At the DFT (r2SCAN) level, RuSi (ruthenium monosilicide) (Pm-3m) ((110)[001] shear superimposed on a constant hydrostatic tensile stress of 2 GPa, other stress components relaxed, stress and strain relative to the hydrostatic state) (remark: past the first instability in r2SCAN) shows a shortest Ru-Si distance (among the unstrained crystal's neighbours, at the highest stress) of 2.4 Å, a longest Ru-Si distance (among the unstrained crystal's neighbours, at the highest stress) of 3.03 Å, a shortest Ru-Ru distance (among the unstrained crystal's neighbours, at the highest stress) of 2.98 Å, a longest Ru-Ru distance (among the unstrained crystal's neighbours, at the highest stress) of 3.03 Å, a shortest Si-Si distance (among the unstrained crystal's neighbours, at the highest stress) of 2.98 Å and a longest Si-Si distance (among the unstrained crystal's neighbours, at the highest stress) of 3.03 Å.